Calculated properties

According to AM05, Bi substituting for Te in Cs2TeO3 (space group P3) (1 in 6) (remark: doubtful: it includes the strain energy of another functional's geometry) has a substitution energy E_sub of 2.26 eV.

According to r2SCAN-L, the point defect I_Te (site 1 of 3) in zirconium telluride Zr5Te6 (space group P-3m1) (1 out of 18) (remark: doubtful: it includes the strain energy of another functional's geometry) has a substitution energy E_sub of 0.69 eV.

According to DFT (PBEsol), the point defect Ir_Rh in CrFeRh4Ga2 intermetallic (space group P4/mmm) (1 out of 16) has a substitution energy E_sub of 0.35 eV.

At the r2SCAN meta-GGA level, the point defect Au_Pt in Ba2PtZn2 intermetallic (space group C2/m) (1 out of 6) shows a substitution energy E_sub of 0.51 eV.

According to PET-OMat-S+D3(BJ) (machine-learned potential), the point defect Se_As (next to 1 Al and 3 In) in ordered In0.4Al0.6As0.4Sb0.6 (space group Cm) (1 out of 6) has a substitution energy E_sub of -0.37 eV.

According to r2SCAN+SOC, the point defect Pb_Ag in Pt9AgCu2 intermetallic (space group P4/mmm) (1 out of 4) (remark: doubtful: it includes the strain energy of another functional's geometry) has a substitution energy E_sub of 0.12 eV.

According to MS-B86bl, a Bi substitutional on Al in B2 RuAl (1 in 16) (remark: doubtful: it includes the strain energy of another functional's geometry) has a substitution energy E_sub of 2.73 eV.

According to PET-OMat-S (machine-learned potential), Si substituting for Ge in ScAlGe (space group I4/mmm) (1 in 10) has a substitution energy E_sub of 0.08 eV.

According to PET-OMat-S (machine-learned potential), the point defect Se_Te (site 3 of 5) in ordered Mg0.2Hg0.6Zn0.2Te (space group Cm) (1 out of 15) has a substitution energy E_sub of -0.03 eV.

According to PET-MAD-S 1.6 (machine-learned potential), the point defect F_C in alpha-YC2 (1 out of 16) has a substitution energy E_sub of -2.45 eV.

At the r2SCAN meta-GGA level, Fe substituting for Ni in Ti3Ni2Si4 (space group C2/m) (1 in 8) shows a substitution energy E_sub of 0.89 eV.

According to DFT (PBEsol), the point defect Cd_Sn (8-fold site) in YMn6Ga2Sn4 intermetallic (space group P6/mmm) (1 out of 12) has a substitution energy E_sub of 1.31 eV.

According to DFT (PBEsol), the point defect Te_Se in manganese iron selenide MnFe3Se4 (space group P-42m) (1 out of 16) has a substitution energy E_sub of 0.66 eV.

At the r2SCAN+D3(BJ)-ATM+SOC level, the point defect Au_Pd in rhodium palladium arsenide RhPd3As8 (space group R-3) (1 out of 6) (remark: doubtful: it includes the strain energy of another functional's geometry) shows a substitution energy E_sub of 0.59 eV.

According to r2SCAN+D3(BJ)-ATM, the point defect Si_Sb in ordered Na2AgP0.5Sb0.5 (space group Amm2) (1 out of 4) has a substitution energy E_sub of 2.16 eV.

At the DFT (PBEsol) level, the point defect Zn_Mg in MgGa2 intermetallic (space group I4/mmm) (1 out of 9) shows a substitution energy E_sub of 0.31 eV.